Computed values

ScMo2B4 (space group Immm) by DFT-PBEsol → net magnetic moment μ 0.0 μB per atom
InGeSbO6 (space group P42nm) by DFT-HSE06 → net magnetic moment μ 0.0 μB per atom
NaLiBeI4 (space group I-4) by r2SCAN+rVV10 → net magnetic moment μ 0.0 μB per atom
Sr7Au3 (space group P6_3mc) by DFT-r2SCAN → net magnetic moment μ 0.0 μB per atom
thallium hexafluorogermanate (Tl2GeF6) (space group P-3m1) by DFT-HSE06 → net magnetic moment μ 0.0 μB per atom
CaMgOsH6 (space group F-43m) by DFT-r2SCAN → net magnetic moment μ 0.0 μB per atom
MnSiP (space group Cmce) by DFT-r2SCAN → net magnetic moment μ 0.0 μB per atom
ThBi2Te (space group Cmcm) by rev-vdW-DF2 → net magnetic moment μ 0.0 μB per atom
Th2ZrH6 (space group P-62m) by DFT-r2SCAN → net magnetic moment μ 0.0 μB per atom
titanium diselenide (TiSe2) (space group R-3m) by DFT-r2SCAN → net magnetic moment μ 0.0 μB per atom
Suzuki-type Li6MgCl8 (space group Fm-3m) by DFT-r2SCAN → net magnetic moment μ 0.0 μB per atom
YRh2Zn3 (space group Cmm2) by DFT-PBEsol → net magnetic moment μ 0.0 μB per atom